1. B2 TiRu (space group Pm-3m), Fe substituting for Ru, 1 in 16: AM05 (remark: doubtful: it includes the strain energy of another functional's geometry) energy of substitution 0.67 eV
2. Ge2Si (space group C2221), substitutional Bi impurity at the Ge site (site 2 of 3), 1-in-32 replacement: r2SCAN energy of substitution 1.43 eV
3. Sr2SnO4 (space group Cmce), substitutional Lu impurity at the Sr site, 1-in-8 replacement: optB88-vdW (remark: doubtful: it includes the strain energy of another functional's geometry) energy of substitution 0.15 eV
4. Zr3AlC2 MAX phase (space group P63/mmc), Ge substituting for C, 1 in 12: r2SCAN energy of substitution 2.71 eV
5. BaCa3Pd (space group I4mm), substitutional Au impurity at the Pd site, 1-in-5 replacement: HSE06 (remark: doubtful: it includes the strain energy of another functional's geometry) energy of substitution 0.06 eV
6. RhIrB2O6 (space group R-3), substitutional Pt impurity at the Ir site, 1-in-4 replacement: PBEsol energy of substitution 1.32 eV
7. Pd3Te8 (space group R-3), Pt substituting for Pd, 1 in 9: r2SCAN+SOC (remark: doubtful: it includes the strain energy of another functional's geometry) energy of substitution -0.01 eV
8. wurtzite ZnO, substitutional Be impurity at the Zn site, 1-in-18 replacement: SevenNet-0 (machine-learned potential) energy of substitution -2.11 eV